First-principles data

GaLaSi (I4$_1$md) was studied in r2SCAN meta-GGA, where its cell volume per atom equals 22.4 Å^3/atom.

PbRh$_3$C (Pm-3m) was studied in r2SCAN meta-GGA, where its cell volume per atom equals 14.3 Å^3/atom.

Within r2SCAN+rVV10, Sn$_2$Cu$_2$Th (I4/mmm) (without spin polarization) is found to have a cell volume per atom of 20.8 Å^3/atom.

Within r2SCAN meta-GGA, K8Nb2O9 (P-1) is found to have a cell volume per atom of 20.0 Å^3/atom.

Within r2SCAN meta-GGA, Ga$_2$Fe (Fddd) is found to have a cell volume per atom of 13.6 Å^3/atom.

HgY$_2$S$_4$ (Fd-3m) was studied in r2SCAN+rVV10, where its cell volume per atom equals 25.2 Å^3/atom.

LaSiI (P-3m1) was studied in vdW-DF3-opt2, where its cell volume per atom equals 30.0 Å^3/atom.

Ac$_4$Ra$_3$O$_9$ (R3) was studied in r2SCAN meta-GGA, where its cell volume per atom equals 22.0 Å^3/atom.